Calculated properties

compound & symmetry & theory & average atomic basin volume of magnesium from Bader analysis [Å^3] & average atomic basin volume of aluminum from Bader analysis [Å^3] & average atomic basin volume of oxygen from Bader analysis [Å^3] \\
\hline
Mg5Al7O16 & P2/m & r²SCAN & 4.9 & 3.2 & 13.9 \\